| formula | space group | case | functional | remark | highest optical phonon frequency at Γ [1/cm] |
|---|---|---|---|---|---|
| LiPd2 | Fd-3m | - | LDA | without LO-TO splitting | 354 |
| GeC | P3m1 | at 10 GPa | GFN1-xTB (tight binding) | without LO-TO splitting | 738 |
| ordered Mg0.25Cd0.75Po | No. 215 | - | PET-MAD-S 1.6+D3(BJ) (machine-learned potential) | without LO-TO splitting | 241 |
| RbNCO | R3m | on the lattice of KNCO | HSE06 | without LO-TO splitting | 2291 |
| Ta1 W7 | No. 139 | - | HSE06 | without LO-TO splitting | 216 |
| Pb5 Sn1 Te7 Zn1 | No. 160 | - | MACE-MPA-0 (machine-learned potential) | without LO-TO splitting | 139 |
| Al5 Co2 Cu1 Ni2 | No. 38 | - | PET-OMat-S (machine-learned potential) | without LO-TO splitting | 357 |
| ordered Sn1.5Ge0.5C5 | No. 160 | - | PET-MAD-S 1.6 (machine-learned potential) | without LO-TO splitting | 1223 |
| tetragonal BaCu2S2 | - | +3.6% shear strain between [001] and [100] | PBEsol | without LO-TO splitting | 303 |
| Au2 Mg1 S3 Se1 Si1 | No. 8 | - | PBEsol | without LO-TO splitting | 478 |
| Po3 Sc4 Te1 | No. 221 | - | PET-MAD-S 1.6 (machine-learned potential) | without LO-TO splitting | 189 |
| Ga1 Hg1 Te2 | No. 140 | - | PBEsol | without LO-TO splitting | 216 |
| Mn2 Ni3 Pt2 | No. 65 | - | MACE-MPA-0 (machine-learned potential) | without LO-TO splitting | 283 |
| Mg2CdZnO4 | Pm | +1.6% uniaxial strain along [100] | PBEsol | without LO-TO splitting | 581 |
| Ca2 Ge1 In6 Si1 | No. 38 | - | PET-OMat-S (machine-learned potential) | without LO-TO splitting | 286 |
| Cd7 S1 Te6 | No. 119 | - | Stillinger-Weber (force field) | without LO-TO splitting | 351 |
| Ag1 Ba1 Hf1 Na1 S4 | No. 82 | - | PET-OMat-S (machine-learned potential) | without LO-TO splitting | 364 |
| B1 Fe2 Pd1 | No. 63 | - | PET-OMat-S (machine-learned potential) | without LO-TO splitting | 512 |
| Ca1 O8 Rb2 Se2 | No. 166 | - | SevenNet-l3i5 (machine-learned potential) | without LO-TO splitting | 890 |
| C13H11Br2N2Sb | No. 8 | at 4 GPa | r²SCAN | without LO-TO splitting | 3226 |
| Fe2 Nb1 Ni5 | No. 139 | - | PET-OMat-S (machine-learned potential) | without LO-TO splitting | 287 |
| C10H12N2 | No. 9 | - | PET-OMat-S+D3(BJ) (machine-learned potential) | doubtful: it relaxed to a cell whose proportions differ from the given one's by over 8%; without LO-TO splitting | 3116 |
| Ge3 Lu1 | No. 63 | - | PET-MAD-S 1.6 (machine-learned potential) | without LO-TO splitting | 236 |
| lithium zinc germanate | No. 121 | - | SevenNet-l3i5 (machine-learned potential) | without LO-TO splitting | 676 |